DFT results

compound; symmetry; system; method; remark; surface energy [J/m²]
HfZr2; C2/m; (313) surface; r²SCAN; -; 1.94
BiSCl; R-3m; (01-15) surface; r2SCAN+rVV10; perhaps lowered by a distortion; 0.27
tetragonal rubidium tetrabromopalladate(II); I4/mmm; (213)-oriented surface; r2SCAN+rVV10; -; 0.19
tetragonal Pt5Si2; I4/mcm; (116)-oriented surface; r²SCAN; perhaps lowered by a distortion; 1.64
tetragonal CsRh2Pb6; P4/mbm; (001)-oriented surface, another cut; GGA-PBE; -; 0.27
tetragonal BaPd2Sb2; I4/mmm; (105)-oriented surface; r2SCAN+rVV10; -; 0.80
NiS2; Pnnm; (001) surface; r²SCAN; -; 0.74
monoclinic disodium tin trioxide; C2/c; (101)-oriented surface; r²SCAN; -; 0.81